Simulation summary

[r2SCAN meta-GGA] TiCaO3 (space group P2_1/c): electron effective mass m* = 4.00 m_e
[r2SCAN meta-GGA] PrSi2P6 (space group Cmc2_1): electron effective mass m* = 0.95 m_e